AlCa3Na3Sb4 [P6_3mc], Lu(Ca) defect, substitution level 1/12 by r²SCAN => lattice constant a 10.04 Å, lattice constant c 7.508 Å, mean distance from the doped site to its 14 nearest neighbours 3.525 Å, change in volume per atom -1.085 %
MnCu2Ga [Fm-3m], (110) surface, 4.1 Å film by BEEF-vdW => work function 4.60 eV
AsSe2 [C2/m] by HSE12s => theoretical smallest direct gap 1.644 eV
VCsF3 [Pm-3m] by PBEsol0 => theoretical widest gap near the Fermi level 5.516 eV, theoretical gap between filled and empty levels 5.516 eV, largest spin moment on one atom 2.693 μB
rutile NiF2 [P42/mnm], Cl substituting for F, 1 in 16 by r²SCAN => net spin moment of the cell 0.000 μB, largest spin moment on one atom 1.751 μB
Pt12AgZn3 [P4/mmm], neutral Pt vacancy (site 3 of 5), 32-atom cell by r²SCAN => mean outward shift of the defect site's first shell of neighbours -0.050 Å, largest shift of a host atom 0.084 Å
Co3Ru7 [P-6m2], Ga(Co) defect (site 2 of 2), dopant: Ga, 11.1% by r²SCAN+rVV10 => density of states within about 0.4 eV of the Fermi level 0.892 states/eV per atom, spin polarisation near the Fermi level -10.56 %, net spin moment of the cell 13.17 μB, largest spin moment on one atom 1.767 μB
Pd2B [Pnnm] by HSE => density of states within about 0.4 eV of the Fermi level 0.208 states/eV per atom